Calculated properties

With HSE06, we obtain for a substitutional B impurity at the Si site in β-Si3N4 (charge 0, spin 1/2, about Cs symmetry, nucleus: N with 1 B at 1.58 Å and 2 Si at 1.73 Å, 2.64 Å from the atom with the most spin, mean of 2 alike) a p contribution to the site's PAW-sphere spin magnetisation of 0.015 electrons.
Calculations on a substitutional C impurity at the O site in monoclinic HfO2 (P2_1/c, #14) (charge +3, spin 1/2, on the O site with 3 Hf at a mean 2.08 Å, about C1 symmetry, nucleus: O with 1 C at 1.40 Å and 3 Hf at 2.19 to 2.60 Å, 1.4 Å from the atom with the most spin) with HSE06 yield a p contribution to the site's PAW-sphere spin magnetisation of 0.061 electrons.
Calculations on a complex of a substitutional C impurity at the O site and a substitutional Ge impurity at the Si site in quartz (SiO2) (P3_221, #154) (charge -1, spin 1/2, about C1 symmetry, nucleus: O with 1 Si at 1.59 Å and 1 Ge at 1.78 Å, 3.01 Å from the atom with the most spin) with HSE06 yield a p contribution to the site's PAW-sphere spin magnetisation of 0.014 electrons.
With HSE06, we obtain for a complex of a substitutional F impurity at the O site and a H interstitial in orthorhombic Si2N2O (Cmc2_1, #36) (charge -1, spin 1/2, about Cs symmetry, nucleus: N with 3 Si at 1.71 to 1.79 Å, 1.79 Å from the atom with the most spin, mean of 2 alike) (remark: this charge is never the stable one) a p contribution to the site's PAW-sphere spin magnetisation of 0.019 electrons.
Calculations on an oxygen–silicon divacancy in tetragonal HfSiO4 (I4_1/amd, #141) (charge -1, spin 1/2, about C1 symmetry, nucleus: O with 2 Hf at 1.92 to 1.99 Å, 2.58 Å from the atom with the most spin) with HSE06 (remark: this charge is never the stable one) yield a p contribution to the site's PAW-sphere spin magnetisation of 0.019 electrons.
Calculations on a substitutional Mn impurity at the Zn site in wurtzite ZnO (charge +1, spin 2, about Cs symmetry, nucleus: O with 1 Mn at 1.89 Å and 3 Zn at 2.00 to 2.06 Å, 1.89 Å from the atom with the most spin, mean of 2 alike) with HSE06 yield a p contribution to the site's PAW-sphere spin magnetisation of 0.021 electrons.
Calculations on interstitial O next to interstitial O in alpha-Al2O3 (R-3c) (charge -1, spin 1/2, about C1 symmetry, nucleus: O with 1 O at 1.40 Å and 3 Al at 1.81 to 2.24 Å, part of the defect, 2.28 Å from the atom with the most spin) with HSE06 (remark: this charge is never the stable one) yield a p contribution to the site's PAW-sphere spin magnetisation of 0.005 electrons.
With HSE06, we obtain for a Fe interstitial in wurtzite GaN (P6_3mc, #186) (charge +3, spin 5/2, about C3v symmetry, nucleus: N with 4 Ga at 1.96 to 2.02 Å, 2.53 Å from the atom with the most spin, mean of 3 alike) a p contribution to the site's PAW-sphere spin magnetisation of 0.055 electrons.
With HSE06, we obtain for a vacant Ge site in α-quartz GeO2 (charge -1, spin 1/2, about C1 symmetry, nucleus: O with 1 Ge at 1.77 Å, with the most spin) (remark: this charge is never the stable one) a p contribution to the site's PAW-sphere spin magnetisation of 0.749 electrons.
Calculations on a complex of a native O interstitial and a native O interstitial in monoclinic HfZrO4 (Pc, #7) (polar orthorhombic phase, Hf and Zr in alternate (001) planes, charge +1, spin 1/2, about C1 symmetry, nucleus: O with 2 Zr at 2.07 to 2.18 Å and 1 Hf at 2.08 Å, 2.64 Å from the atom with the most spin) with HSE06 (remark: this charge is never the stable one) yield a p contribution to the site's PAW-sphere spin magnetisation of 0.018 electrons.
Calculations on a complex of a substitutional F impurity at the O site and a F interstitial in monoclinic InGaZnO4 (P2/m, #10) (Ga and Zn ordered in rows, charge +2, spin 1, on the O site with 2 Ga and 2 Zn at a mean 1.99 Å, about C1 symmetry, nucleus: O with 1 Ga at 1.90 Å and 2 Zn at 2.00 Å, 6.61 Å from the atom with the most spin) with HSE06 (remark: the defect's images may have set the spin's place) yield a p contribution to the site's PAW-sphere spin magnetisation of 0.386 electrons.
Calculations on a substitutional Cl impurity at the N site in w-AlN (charge +1, spin 1/2, about Cs symmetry, nucleus: N with 4 Al at 1.85 to 1.90 Å, 3.21 Å from the atom with the most spin) with HSE06 yield a p contribution to the site's PAW-sphere spin magnetisation of 0.028 electrons.
With HSE06, we obtain for an oxygen–titanium divacancy in rutile TiO2 (charge -1, spin 1/2, about C1 symmetry, nucleus: O with 2 Ti at 1.75 to 1.86 Å, 2.77 Å from the atom with the most spin) (remark: this charge is never the stable one) a p contribution to the site's PAW-sphere spin magnetisation of 0.021 electrons.
Calculations on N on O's site in bixbyite In2O3 (Ia-3) (charge +3, spin 1, about C1 symmetry, nucleus: O with 4 In at 2.15 to 2.25 Å, 2.86 Å from the atom with the most spin) with HSE06 yield a p contribution to the site's PAW-sphere spin magnetisation of 0.027 electrons.